{"compound": "Mn3Co", "space_group": "Immm", "method": "r²SCAN", "net spin moment [μB per atom]": 3.13}
{"compound": "Ag4MoTe4", "space_group": "I-42m, tetragonal", "method": "r²SCAN", "net spin moment [μB per atom]": 0.22}
{"compound": "Fe4PtNi", "space_group": "Cmmm", "system": "-1.6% biaxial strain in the (001) plane", "method": "PBEsol", "net spin moment [μB per atom]": 1.85}
{"compound": "ordered CrTa0.5Nb0.5C2", "space_group": "R3m, rhombohedral", "system": "R3m ordering, 30% unlike pairs", "method": "GAM", "net spin moment [μB per atom]": 0.52}
{"compound": "HfFe2Al", "space_group": "Pm-3m, cubic", "method": "TM", "net spin moment [μB per atom]": 0.03}
{"compound": "UPt2In", "space_group": "I4/mmm, tetragonal", "system": "+1% (001) biaxial strain", "method": "LDA (VWN)", "net spin moment [μB per atom]": 0.00}
{"compound": "TaMoCo4Al2", "space_group": "P4/mmm, tetragonal", "system": "+1.5% (001) biaxial strain", "method": "LDA (VWN)", "net spin moment [μB per atom]": 0.46}
{"compound": "Cs3MnCl5", "space_group": "I4/mcm, tetragonal", "method": "HSE06", "net spin moment [μB per atom]": 0.56}
{"compound": "Ni4Au5", "space_group": "I4/mmm, tetragonal", "method": "LDA", "net spin moment [μB per atom]": 0.06}
{"compound": "Li2CrF4", "space_group": "C2/m, monoclinic", "method": "PBEsol", "net spin moment [μB per atom]": 0.00}
{"compound": "CsInVCl6", "space_group": "P312", "system": "spins 90° spiral", "method": "PBEsol", "net spin moment [μB per atom]": 0.00}
{"compound": "CaCoS2O8", "space_group": "C2/m, monoclinic", "system": "+1% [100] uniaxial strain, lateral dimensions fixed", "method": "BEEF-vdW", "net spin moment [μB per atom]": 0.25}
{"compound": "Na6CrFeSi2C2O14", "space_group": "Pm, monoclinic", "method": "r²SCAN+rVV10", "remark": "not the ground state", "net spin moment [μB per atom]": 0.31}
{"compound": "NaCl-type NpS", "method": "HSE06+SOC", "net spin moment [μB per atom]": 1.69}
{"compound": "KNaMnCl6", "space_group": "P312, trigonal", "method": "r²SCAN+rVV10", "net spin moment [μB per atom]": 0.33}
{"compound": "DyAgCu4", "space_group": "F-43m", "method": "PBEsol+SOC", "net spin moment [μB per atom]": 0.79, "measured": "saturation moment per atom = 1.47 μB (AuBe5 type, polycrystal, 4.2 K, extrapolated to infinite field, Faraday magnetization)"}